{"compound": "C14H20MnN2S10", "space_group": "P-1", "method": "DFT (r2SCAN)", "remark": "doubtful", "mean electron mass [m_e]": 3.36}
{"compound": "Mn3Pb", "space_group": "P63/mmc, hexagonal", "system": "2 GPa", "method": "SevenNet-l3i5 (machine-learned potential)", "bulk modulus [GPa]": 85}